First-principles data

At the EAM (force field) level, TiPdPb (space group F-43m) shows an incompressibility of 92 GPa.
According to EAM (force field), NiAg8 (space group I4/mmm) has an incompressibility of 112 GPa.
At the PBEsol level, K5CoSeO2 (space group P4/mmm) shows an incompressibility of 26 GPa.
At the PET-OMAD-S (machine-learned potential) level, P2ScTa (space group P4/mmm) shows an incompressibility of 141 GPa.
According to r2SCAN+rVV10, Fe4MgTi (space group F-43m) (remark: doubtful) has an incompressibility of 108 GPa.
At the PBEsol level, IrPd5Si3 (space group I-4m2) shows an incompressibility of 197 GPa.
According to PBEsol, FSSc (space group P4/nmm) has an incompressibility of 129 GPa.
At the PBEsol level, Ba3Tb2O5Cl2 (space group I4/mmm) shows an incompressibility of 72 GPa.
At the LDA level, Al2Ca (space group R-3m) (remark: doubtful: it relaxed to a cell whose proportions differ from the given one's by over 8%) shows an incompressibility of 43 GPa. As measured, Al2Ca (Fd-3m) has a bulk modulus of 47 GPa.
At the SevenNet-l3i5 (machine-learned potential) level, Al2SSeTe (space group Cm) (on the lattice of Ga2SSeTe) shows an incompressibility of 23 GPa.
According to PBEsol, AuInNb (space group P6_3/mmc) (at the lattice parameters of NbAuAl) has an incompressibility of 260 GPa.
At the PET-OMat-S (machine-learned potential) level, ClCs2I3Sr (space group Immm) (at the lattice parameters of Cs2CaClI3) shows an incompressibility of 17 GPa.